Calculated properties

Within PW6B95-D3(BJ)//ωB97X-D3(BJ), the gas-phase reaction BCl$_{2}$OCH$_{3}$ + CH$_{3}$OH → BCl(OCH$_{3}$)$_{2}$ + HCl is found to have a ΔH$_{rxn}$ at 298 K of -54.1 kJ/mol.

the gas-phase reaction SiH$_{2}$Br$_{2}$ + H$_{2}$ → SiH$_{3}$Br + HBr was studied in r²SCAN-D4//ωB97X-D3(BJ), where its ΔH$_{rxn}$ at 298 K equals 80.2 kJ/mol.